DFT results

compound  symmetry  theory  result
RaFe2P4O14  P-1  r2SCAN+U  DOS effective mass md* of the conduction band 20 m_e; electron effective density of states (Nc) at 300 K 2.2e+21 cm^-3; spacing of the two lowest conduction bands in the spin channel of the CBM 0.05 eV; effective mass (holes) 11 m_e; hole density-of-states effective mass 10 m_e; effective density of states in the valence band at 300 K 7.9e+20 cm^-3
InMnTlBr4  P2_1/m  r2SCAN+U+rVV10  DOS effective mass md* of the conduction band 0.89 m_e; electron effective density of states (Nc) at 300 K 2.1e+19 cm^-3; spacing of the two lowest conduction bands in the spin channel of the CBM 0.07 eV; effective mass (holes) 1.9 m_e; hole density-of-states effective mass 2.3 m_e; effective density of states in the valence band at 300 K 8.6e+19 cm^-3
In2LaTlCl6  R3  r2SCAN+rVV10  DOS effective mass md* of the conduction band 5.3 m_e; electron effective density of states (Nc) at 300 K 3.1e+20 cm^-3; energy separation to the next conduction band 0.08 eV; effective mass (holes) 2.1 m_e; hole density-of-states effective mass 1.8 m_e; effective density of states in the valence band at 300 K 6.1e+19 cm^-3
ordered Rb0.8K0.2F  I4/m  DFT (r2SCAN)  DOS effective mass md* of the conduction band 0.49 m_e; electron effective density of states (Nc) at 300 K 8.7e+18 cm^-3; energy separation to the next conduction band 2.27 eV; effective mass (holes) 5.9 m_e; hole density-of-states effective mass 17 m_e; effective density of states in the valence band at 300 K 1.8e+21 cm^-3
ErNd2Cs3Se6  C2/m  r2SCAN+rVV10  DOS effective mass md* of the conduction band 1.2 m_e; electron effective density of states (Nc) at 300 K 3.3e+19 cm^-3; energy separation to the next conduction band 0.47 eV; effective mass (holes) 0.81 m_e; hole density-of-states effective mass 1.5 m_e; effective density of states in the valence band at 300 K 4.6e+19 cm^-3
C9H12Cu2N8O3  P-1  r2SCAN+rVV10  DOS effective mass md* of the conduction band 16 m_e; electron effective density of states (Nc) at 300 K 1.6e+21 cm^-3; spacing of the two lowest conduction bands in the spin channel of the CBM 0.00 eV; spin splitting between the conduction band edges 0.02 eV; hole density-of-states effective mass 12 m_e; effective density of states in the valence band at 300 K 9.8e+20 cm^-3
Cs2PtP2  Cmcm  r2SCAN+rVV10  DOS effective mass md* of the conduction band 1.8 m_e; electron effective density of states (Nc) at 300 K 6.1e+19 cm^-3; energy separation to the next conduction band 0.33 eV; effective mass (holes) 0.76 m_e; hole density-of-states effective mass 2.7 m_e; effective density of states in the valence band at 300 K 1.1e+20 cm^-3
UPr2Sr3P6  C2/m  r2SCAN+rVV10  DOS effective mass md* of the conduction band 8.3 m_e; electron effective density of states (Nc) at 300 K 6.1e+20 cm^-3; energy separation to the next conduction band 0.10 eV; effective mass (holes) 1.2 m_e; hole density-of-states effective mass 2.8 m_e; effective density of states in the valence band at 300 K 1.2e+20 cm^-3